Compound & Space group & System & Theory & Remark & Result \\
\hline
LaPd3In2 & No. 194 & neutral native La interstitial (La_i), 36-atom cell & hybrid DFT (HSE06) & - & DOS within ~0.4 eV of EF 0.412 states/eV per atom \\
Ta6CrAlC4 & No. 187 & neutral Ta vacancy defect (VTa) (site 1 of 3), 48-atom cell & DFT (r2SCAN) & - & DOS within ~0.4 eV of EF 0.328 states/eV per atom \\
ZrSnO4 & C2/c & (001) surface, 7.6 Å film & TASK & - & E_vac − E_VBM 6.6 eV \\
VTa4NbC6 & No. 156 & - & DFT (r2SCAN) & - & lattice parameter a 3.132 angstrom; unit-cell edge length c 15.25 angstrom \\
MoMn2Ga & No. 123 & - & TM & doubtful & DOS within ~0.2 eV of EF 0.810 states/eV per atom; mean carrier speed at the Fermi energy 2.317 10⁵ m/s; spin polarization ratio near the Fermi energy 41.04 %; largest atomic spin magnetic moment 2.976 μ_B \\
Zr2TaGe2 & No. 127 & - & optB88-vdW & - & E_f -0.6 eV/atom \\
TiVMo2N4 & P-6m2 & F substituting for N (next to 3 Mo and 3 V), 1 in 16 & r²SCAN+SOC & - & DOS within ~0.4 eV of EF 0.418 states/eV per atom \\
Hf2PdH2 & No. 139 & (101) surface, 6.1 Å film & DFT-PBEsol & - & surface formation energy 2.1 J/m^2 \\
MgCo6GaC2 & Fm-3m & neutral Co-on-Mg antisite, 40-atom cell & optB86b-vdW & - & DOS within ~0.4 eV of EF 0.940 states/eV per atom; spin polarization ratio near the Fermi energy -22.55 %; largest atomic spin magnetic moment 2.160 μ_B \\
ZnSnBi2 & No. 122 & (110) surface, 4.6 Å film & SG4 & - & E_vac − E_VBM 4.3 eV \\
Zn3Mo2O9 & No. 11 & Zn-site Bi (BiZn) (site 2 of 3), 1 in 6 & r²SCAN+D3(BJ) & doubtful: differences from other cells or methods may come from unequal k-meshes, smearings or other settings & largest atomic spin magnetic moment 0.168 μ_B \\
ordered Cd2Sn2.5Ge0.5O8 & No. 2 & neutral O vacancy defect (VO) (site 2 of 8), 52-atom cell & DFT (LDA) & - & calculated maximum bandgap in the neighbourhood of the Fermi energy 1.333 eV; calculated highest occupied to lowest unoccupied eigenvalue gap 1.333 eV \\
ordered In0.5Ga0.5P0.25As0.75 & No. 6 & neutral antisite P on the In sublattice (PIn) (site 2 of 4), 32-atom cell, from the pure elements & DFT (LDA) & doubtful: it includes the strain energy of another functional's geometry & E_form 1.9 eV \\
ordered Hf0.5Ti0.5As0.5P0.5 & No. 186 & - & optB88-vdW & - & DOS within ~0.4 eV of EF 0.366 states/eV per atom \\
ordered Cd0.8Hg0.2Te & No. 119 & neutral Cd vacancy defect (VCd) (site 2 of 2), 30-atom cell & DFT (r2SCAN) & - & average outward breathing displacement of the defect's nearest neighbours -0.242 angstrom; maximum host-atom displacement 0.255 angstrom \\
ZnGa2SnN4 & I-4 & - & DFT-PBEsol & - & calculated maximum bandgap in the neighbourhood of the Fermi energy 0.724 eV; calculated highest occupied to lowest unoccupied eigenvalue gap 0.724 eV \\
3R beta-CuCNS & No. 160 & C-site Al (AlC), 1 in 13 & DFT (LDA) & - & net spin magnetisation per cell 1 μ_B; largest atomic spin magnetic moment 0.598 μ_B \\
Y2Pt2Sn & No. 127 & (100) surface, 3.8 Å film & DFT (LDA) & doubtful: it includes the strain energy of another functional's geometry & surface formation energy 1.6 J/m^2 \\
Ti2Mo2N3 & No. 139 & (100) surface, 6.3 Å film & hybrid DFT (HSE06) & - & calculated Eg 0.0 eV \\
KAuI4 & No. 14 & (001) surface, 20.3 Å film & hybrid DFT (HSE06) & - & average nearest-neighbour interatomic distance 2.799 angstrom; separation of the film's two opposite outermost atomic planes 19.21 angstrom; smallest interatomic separation 2.628 angstrom \\
Ti2Mn8AlGa & P-4m2 & - & vdW-DF2 & doubtful: it includes the strain energy of another functional's geometry & mixing enthalpy with respect to F-43m TiMn4Al and F-43m TiMn4Ga -0.361 meV atom⁻¹ \\
SrMg3Cu8 & No. 156 & - & DFT (r2SCAN) & - & lattice parameter a 5.023 angstrom; unit-cell edge length c 8.407 angstrom \\
CaAu2Si2 & I4/mmm & (100) surface, 12.9 Å film & DFT-PBEsol & - & electron work function 4.4 eV \\
Zr3S2Se4 & - & neutral Se vacancy defect (VSe) (site 2 of 2) in a sheet, 27-atom cell & hybrid DFT (HSE06) & - & calculated maximum bandgap in the neighbourhood of the Fermi energy 1.528 eV \\
Ni3Au2CuSn6 & No. 164 & (10-10) surface, 3.5 Å film & DFT (r2SCAN) & - & surface formation energy 0.9 J/m^2 \\
Ta3Ni2 & No. 139 & (110) surface, 4.5 Å film & DFT (r2SCAN) & - & electron work function 4.6 eV \\
Hf2ZrNbS8 & No. 156 & S-site Cl (ClS) (site 1 of 8), 1 in 32 & DFT-PBEsol & - & DOS within ~0.4 eV of EF 0.307 states/eV per atom \\
RbSbO2 & No. 15 & neutral Sb vacancy defect (VSb), 32-atom cell & r²SCAN+D4 & doubtful & calculated maximum bandgap in the neighbourhood of the Fermi energy 1.208 eV \\
BaSrCaLaTe4 & No. 10 & - & DFT-PBEsol & - & E_f -1.7 eV/atom \\
1T-TiS2 & - & Ti-site Nb (NbTi), 1 in 9 & PBEsol+DMFT & - & maximum dynamically screened moment of a d shell in the paramagnetic state 0.116 μ_B; max. instantaneous d moment 1.633 μ_B \\
CaLa5 & No. 123 & - & r²SCAN+SOC & - & DOS within ~0.2 eV of EF 1.484 states/eV per atom \\
SnSiO4 & P63 & - & r²SCAN-L & - & CBM effective mass 0.60 mₑ \\